* HgZn3S4 (P3m1), +1.5% biaxial strain in the (0001) plane: DFT (PBE) lowest ω<sub>opt</sub>(Γ) (< 0 if imaginary) 32.00 cm^-1
* ZrAg (Pm-3m): rVV10 enthalpy of formation 0.02 eV per atom
* Cd<sub>3</sub>SiS (P3m1, No. 156): r2SCAN meta-GGA atomic volume 21.6 A^3/atom
* InGaAs2 (P3m1): PBE+D3(BJ) lowest ω<sub>opt</sub>(Γ) (< 0 if imaginary) 53.45 cm^-1
* NbTaFe<sub>2</sub>O<sub>8</sub> (Imm2, No. 44): DFT (PBEsol) (remark: not the ground state; doubtful: the gap is so narrow that the bands may be inverted) harmonic average of the effective mass of holes over crystal directions 2.274 mₑ
* Al<sub>4</sub>GaYN<sub>6</sub> (Cm, No. 8), -0.5% (001) biaxial strain: PBE0@PBE computed E<sub>gap</sub> 4.69 eV
* BiHgCa (F-43m, No. 216): DFT (PBEsol) DOS near E<sub>F</sub> (about ±0.2 eV) 0.672 states/eV per atom, ⟨v<sub>F</sub>⟩ 4.922 10⁵ m/s
* NbBiLi<sub>2</sub>O<sub>6</sub> (R-3, No. 148): r2SCAN meta-GGA (remark: doubtful: it includes the strain energy of another functional's geometry) enthalpy of formation -2.01 eV per atom
* In<sub>2</sub>AlGa<sub>3</sub>N<sub>6</sub> (P31m, No. 157): SevenNet-l3i5 (machine-learned potential) atomic volume 12.9 A^3/atom
* Ga4SbP3As2 (Cm): PBEsol+D3(BJ) computed E<sub>gap</sub> 0.20 eV
* ZnCuPI (Pmm2, No. 25), P = 1 GPa: DFT (PBEsol) atomic volume 22.3 A^3/atom
* Ti3VSi4 (Pmmm), +2.4% uniaxial strain along [100]: DFT (PBEsol) DOS near E<sub>F</sub> (about ±0.2 eV) 0.673 states/eV per atom, stress along the uniaxial loading direction (positive for tension) 3.136 GPa